Simulation summary

hydrogenated amorphous silicon, with 10% H (modelled as H12Si108), reaction Si-H + HCl → Si-Cl + H2 of one molecule with one Si-H bond, at one 1.49 Å bond picked for a low transition state, with the attacked Si bonded to H at 1.49, Si at 2.40, Si at 2.44 and Si at 2.47 Å, and the leaving H to 1 Si, with the molecule beside it, before it reacts | r2SCAN+rVV10 (remark: a learned potential made the glass) | distance of the departing hydrogen atom from the attacked silicon atom: 1.51 Å | Si(attacked)–Cl(molecule) distance: 3.92 Å | separation between the incoming molecule's Cl and the transferred H: 1.30 Å | H–H distance between the leaving and transferred atoms: 1.58 Å
OH-terminated amorphous SiO2 (4.1 OH nm⁻²), band of the bend of OH bonded to Si (mixed with the Si-O stretch of O bonded to Hf and Si; Si-O stretch of OH bonded to Si; the higher in wavenumber of 2 such; one mode per cell) at the reacting site after the step O-H* + (O)2Hf(C5H5)(NMe2)* → (O)3Hf(C5H5)* + HNMe2 (earlier: HfCp(NMe2)3 binds at O-H and loses NMe2 as HNMe2, then the grafted group loses NMe2 as HNMe2 to another O-H), computational cell 1.5 nm² in area | r2SCAN+rVV10 (remark: not checked against measurements; one small patch, and a learned potential made the glass; the product may have lower forms) | IR intensity per cell from the dynamic dipole normal to the surface: 120 km/mol
gas-phase ion-pair formation e⁻ + Pd(OH)(hfac) → Pd(OH)⁺ + hfac⁻ + e⁻, hfac: hexafluoroacetylacetonato | PBE0-D3(BJ)//ωB97X-D3(BJ) (remark: not checked against measurements) | thermodynamic energy threshold E_thr at 0 K: 7.87 eV
rutile TiO2 with 4 V for Ti and 1 Ti vacancy in 12 formula units, lowest arrangement found, stress-free, space group P1, the ideal rutile cell's axes a ≤ b | r2SCAN+rVV10 (remark: this method missed its lab check; another form of the cell is lower in this method; the cell is polar, so this may be a frozen ferroelectric's response; undoped rutile TiO2 comes out much too soft) | soft-mode frequency along the a axis: 36 cm^-1 | ω_soft (E ∥ b): 36 cm^-1 | soft-mode wavenumber along c: 36 cm^-1 | soft-mode fraction of the ionic dielectric constant along a: 0.42 | relative contribution of the soft mode to the lattice dielectric constant along b: 0.50 | Δε_soft/ε_ion along c: 0.12
monoclinic ZrO2 [P21/c], Fe on Zr's site, charge -1, 5 unpaired electrons, no free-carrier scattering, 1e20 defects/cm³, averaged over directions | r2SCAN + T-matrix and Boltzmann transport (remark: this method missed its lab check on dopants that give free carriers; the defect's scattering is probably a little low; leaves out scattering by the defect's spin or reorientation; the host's anharmonic force constants fit less well than usual) | lattice thermal conductivity at room temperature with a boundary scattering length of 20 nm: 4.73 W m⁻¹ K⁻¹ | lattice thermal conductivity at room temperature with a boundary scattering length of 100 nm: 6.63 W m⁻¹ K⁻¹ | lattice thermal conductivity at room temperature with a boundary scattering length of 1000 nm: 8.50 W m⁻¹ K⁻¹
gas-phase proton-transfer reaction RuClF(CO)3 + HF → RuF2(CO)3 + HCl | collision-limit rate theory on CCSD(T)//ωB97X-D3(BJ) (remark: the same calculation in ωB97M-V missed its lab check on rates; no saddle was found, and the real rate may be far lower) | log10 of an upper limit on the rate constant (cm³ molecule⁻¹ s⁻¹) at 100 °C in the high-pressure limit: -17.6 | log10 of an upper limit on the rate constant (cm³ molecule⁻¹ s⁻¹) at 200 °C in the high-pressure limit: -15.9 | log10 of an upper limit on the rate constant (cm³ molecule⁻¹ s⁻¹) at 300 °C in the high-pressure limit: -14.7 | log10 of an upper limit on the rate constant (cm³ molecule⁻¹ s⁻¹) at 400 °C in the high-pressure limit: -13.9
Pca2₁ HfO2 with 12.5% Ce on the cation sites, lattice-matched to the polar phase's (111) plane under -2% biaxial strain, own minimum-energy orientation, cation disorder from a single Hf28Ce4O64 SQS | PBEsol (remark: not checked against measurements) | smallest pseudocubic lattice constant: 5.050 Å | intermediate pseudocubic lattice parameter: 5.076 Å | longest pseudocubic axis: 5.216 Å
sapphire (aluminum(III) oxide), germanium replacing aluminum paired with chlorine replacing oxygen, charge +1, spin 1/2, about C1 symmetry, nucleus: O with 3 Al at 1.86 to 1.97 Å and 1 Ge at 2.21 Å, 2.21 Å from the atom with the most spin | r2SCAN on HSE06 geometries (remark: this charge is never the stable one) | Voronoi spin population of the atom: 0.051 electrons
otherwise H-terminated Ge(001)-(2×1), reaction GeCl3* + H* → GeCl2* + HCl(g) (elimination from an adsorbed fragment; the group's Cl leaves with the other site's H) at neighbouring atoms of two dimers in one row (Ge-GeCl3 and Ge-H), slab model with a 2.56 nm² lateral cell | HSE06-D3(BJ)//r2SCAN+rVV10 (remark: not checked against measurements; the path's product lies well above the lowest) | reverse barrier from the adsorbed products: 0.14 eV
the reaction AlI3* → AlI2* + I* on Al/Rh-terminated RhAl(110) precovered with 15.8 Al per nm², 1.01 nm² cell | harmonic transition-state theory on optB88-vdW//rev-vdW-DF2 (remark: the same calculation in rev-vdW-DF2 missed its lab check on clean surfaces' barriers; the surface itself rearranges; may be too fast, as any rise to the separated fragments isn't counted) | log10 k_fwd (s⁻¹) at 200 °C: 10.7 | log10 k_fwd (s⁻¹) at 300 °C: 11.0 | log10 k_fwd (s⁻¹) at 400 °C: 11.2 | reactive sticking coefficient at 300 °C (log10): 0.0
the reaction RhCl(PF3)2* → Rh(PF3)2* + Cl* on Rh(100) | harmonic transition-state theory on rev-vdW-DF2 (remark: this method missed its lab check on barriers; a bond is so stretched that an adsorbate may be little more than its pieces; it probably has a faster way to split) | log10 k_fwd (s⁻¹) at 200 °C: 9.9 | log10 k_fwd (s⁻¹) at 300 °C: 10.3 | log10 k_fwd (s⁻¹) at 400 °C: 10.5
amorphous In-Ga oxide (In:Ga = 1:5), O atom (bonded to 1 In and 2 Ga; 2.09 Å from the defect) at interstitial H (charge -1; as a hydroxyl; nearest metals Ga at 2.5 Å, Ga at 2.6 Å, Ga at 2.8 Å, Ga at 3.0 Å and Ga at 3.2 Å) | HSE06 on r2SCAN geometries (remark: such values missed their lab check; a learned potential made the glass; metals trap two of the electrons, and in HSE06 such forms are almost never as stable as charge +1; includes a lasting rearrangement of the glass) | C_Q(¹⁷O): 4.07 MHz
amorphous Si3N4 with NH2 and NH surface densities of 4.3 and 4.3 nm⁻², etch step (*N)2SiF2 + HF(g) + H2O(g) → (*N)SiF3 + *NH + H2O(g) (HF breaking the Si-N back bond, with H2O as the proton's relay; once the site has reacted with 1 HF), fourfold-coordinated Si, initially 1.59/1.60 Å from its F neighbors and 1.71/1.73 Å from its N neighbors, 1.71 Å bond dissociates, 1.16 nm² simulation cell | r2SCAN+rVV10 (remark: its edge-sharing tetrahedra may be unusually reactive; one patch of a glass that a learned potential made; one site of one small amorphous model; the surface is metastable, as it has a lower form) | length of the newly formed Si–F bond in the product: 1.59 Å | length of the newly formed N–H bond in the product: 1.01 Å
Ta5N6 [No. 193], added Sn atom, kick-out configuration on an Ta site | r2SCAN | q_Bader(Sn): 2.23 e | μ(Sn): 0 μ_B | relaxation volume: 13.0 Å^3 | d_min(Sn-N): 2.09 Å
hexagonal gallium mononitride, scandium replacing gallium paired with phosphorus replacing nitrogen, overall spin moment 1 μB when the defect charge is +1, 0 μB when it is 0 | HSE06 + one-dimensional multiphonon theory (remark: the pair isn't bound at some charges; from an extrapolated curve; such values missed their lab check badly, and real capture can be far faster) | direct multiphonon-emission cross section for valence-band hole capture at room temperature, q = 0: 1.4e-16 cm² | direct multiphonon-emission cross section for valence-band hole capture at 150 K, q = 0: 2.2e-16 cm² | direct multiphonon-emission cross section for valence-band hole capture at 450 K, q = 0: 1.1e-16 cm² | direct multiphonon rate coefficient for hole capture at room temperature into the defect with initial charge q = 0: 1.5e-09 cm³/s | thermal activation energy of σp near 300 K, hole capture by the defect in charge state 0: -0.02 eV
hydrogen-passivated Si0.5Ge0.5(100)-2×1 surface (one H on each dimer atom), C atom (in C5H11O2; bonded to 3 H and C; one of 3 alike) of reacted tBuCOOH (turned into C5H11O2 (with H from the slab, on Si)), adsorption density 0.82 nm⁻² | r2SCAN ΔSCF on r2SCAN+rVV10 geometries (remark: not checked against measurements; one random arrangement of the alloy; other products may be lower) | core-level C 1s binding-energy shift (relative to C bonded to 3 H and C in gaseous tBuCOOH, a mean over 3 such atoms): -0.88 eV | initial-state part of the C 1s shift (relative to C bonded to 3 H and C in gaseous tBuCOOH, a mean over 3 such atoms): 0.17 eV | final-state (screening) part of the C 1s shift (relative to C bonded to 3 H and C in gaseous tBuCOOH, a mean over 3 such atoms): -1.05 eV
a (100) superlattice of anatase TiO2 and ZrO2, 2 and 2 cation planes in turn, stress-free, space group P2/c, the ideal anatase cell's axes | r2SCAN+rVV10 (remark: not checked against measurements) | ionic polarisation using formal charges: 0.0 μC/cm2
adsorbate-free Pt(111), C atom (bonded to O and 2 C, and to Pt of the surface) of intact adsorbed acetylacetone (enol), adsorption density 0.94 nm⁻² | r2SCAN on r2SCAN+rVV10 geometries | net Bader charge of the carbon atom in the ground state: 0.57 e | Bader charge on C in the core-hole state, including the charge of the hole: -0.45 e | adsorbate's uptake of Bader electrons in response to core ionisation (overstates the charge transfer): 0.94
rhenium [No. 194], vacancy-mediated iron diffusion, replacing rhenium, with a rhenium-site vacancy as its partner | r2SCAN (remark: this method missed its lab check on differences between solutes) | Ea for diffusion, equilibrium cv: 4.76 eV | activation energy for diffusion with a frozen-in vacancy concentration: 1.50 eV
reaction SiH3N(CH3)2* → N(CH3)2* + SiH3* on Si-terminated tetragonal MoSi2(112) precovered with 1.8 C6H6 per nm², slab area 1.65 × 10⁻¹⁴ cm² per cell | harmonic transition-state theory on r2SCAN+rVV10//rev-vdW-DF2 (remark: the same calculation in rev-vdW-DF2 missed its lab check on clean surfaces' barriers; an adsorbed state may be short-lived; the barrier may be too high, as the path starts above the reactants' lowest state; the surface itself rearranges; may be too fast, as any rise to the separated fragments isn't counted) | log10 k_fwd (s⁻¹) at 200 °C: 1.3 | log10 k_fwd (s⁻¹) at 300 °C: 3.4 | log10 k_fwd (s⁻¹) at 400 °C: 4.8
cubic diamond (carbon), substitutional molybdenum impurity, charge 0, spin 1, about Td symmetry, nucleus: C with 4 C at 1.52 to 1.54 Å, 5.07 Å from the atom with the most spin, mean of 12 alike | HSE06 | smallest-magnitude principal value of the ¹³C hyperfine tensor: 0.62 MHz | principal ¹³C hyperfine coupling constant of intermediate magnitude: 0.72 MHz | largest-magnitude principal component of the carbon-13 HFC tensor: 1.08 MHz | core-polarization contribution to the ¹³C isotropic hyperfine coupling constant: 0.00 MHz
beta-gallium sesquioxide, missing gallium atom paired with fluorine replacing oxygen, 4 O around the Ga site (mean 1.84 Å) and 3 Ga around the O site (mean 1.91 Å), M = 3 μ_B for charge +1, 2 μ_B for charge 0, charge +1 in its metastable form | HSE06 (remark: the host also self-traps holes; such energies were too low in their lab check) | vertical photoionization energy for hole emission from charge state +1: 1.90 eV
Cu on Ga's site near the interface of amorphous SiO2 on amorphous InGaZnO4, 2.8 Å into the amorphous InGaZnO4 from interface 1 | r2SCAN (remark: one site in one model; a metastable level in HSE06; the glass itself may hold the carrier; involves a charge at which the stack's own anions bond to each other) | trap energy ET − EV for the +1/0 transition, with respect to the a-InGaZnO4 valence band: 0.01 eV
gas-phase proton-transfer reaction InCl3 + CH3OH → In(CH3O)Cl2 + HCl | ωB97X-D3(BJ) | 298 K reaction entropy at 1 bar: -0.5 J/(mol K)